DFT results

Within DFT-r2SCAN, the Si–N complex (Si<sub>Hf</sub>–N<sub>i</sub>) in monoclinic hafnium(IV) oxide [P2<sub>1</sub>/c, no. 14] (q = +3) (remark: such values missed their lab check, which had only other elements) is found to have a Hf 4f binding energy shift from the defect-free crystal in the initial-state approximation, for one atom 3.4 Å from the defect centre (lower value of 2 site types at this distance) of 0.68 eV, a Hf 4f BE shift vs. defect-free bulk in the initial-state approximation (single atom 3.4 Å from the defect centre, higher-valued of 2 environments at this distance) of 0.93 eV, a Hf 4f ΔBE (initial state, defective minus perfect crystal, 2-atom average at 3.5 Å from the defect center) of 0.48 eV and a Hf 4f ΔBE (initial state, defective minus perfect crystal, 2-atom average at 3.7 Å from the defect center) of 0.51 eV.